Simulation summary

crystal, system, functional, remark, result
bare GaAs(110), "reaction Si2H6(g) → SiH3* + SiH3* (dissociative adsorption; SiH3 goes to the Ga atom and SiH3 to the As atom) at two bonded surface atoms (bare Ga and bare As), surface supercell of 1.35 nm²", r2SCAN+rVV10, -, "zero-point correction to Ea from the adsorbed state -0.04 eV; zero-point vibrational energy (ZPVE) correction to the TS energy, relative to the separated reactants -0.02 eV; ZPE shift of the initial-state adsorption energy (before reaction) 0.03 eV; zero-point vibrational energy (ZPVE) correction to the reaction energy of the product relative to the separated reactants 0.03 eV"
clean Ge(100)-p(2×2) with buckled dimers, "reaction N2H4 → NHNH2* + H* (dissociative adsorption), surface supercell of 1.28 nm²", r2SCAN+rVV10, -, "zero-point correction to Ea from the adsorbed state -0.21 eV; zero-point vibrational energy (ZPVE) correction to the TS energy, relative to the separated reactants -0.12 eV; ZPE shift of the initial-state adsorption energy (before reaction) 0.09 eV; zero-point vibrational energy (ZPVE) correction to the reaction energy of the product relative to the separated reactants -0.08 eV"
unpassivated ZrN(100) surface, "etch step CH3F(g) → CH3 (on 1 Zr) + F (on 1 Zr) (CH3F breaking its C-F bond), cell area 1.36 nm²", r2SCAN+rVV10, -, "zero-point vibrational energy correction to the barrier from the adsorbed state -0.11 eV; ZPE correction to ETS (referenced to separated reactants) -0.06 eV; zero-point energy change upon adsorption prior to reaction 0.04 eV; zero-point vibrational energy correction to the reaction energy, separated reactants to product -0.10 eV"
LiF(100), "ligand transfer F* + SiH2Cl2 → Cl* + SiH2FCl, which hands Cl to a top Li atom (originally bonded to 5 F), 1.18 nm² cell", r2SCAN+rVV10, the saddle may be that of another motion, zero-point vibrational energy correction to the barrier from the adsorbed state 0.01 eV; ZPE correction to ETS (referenced to separated reactants) 0.04 eV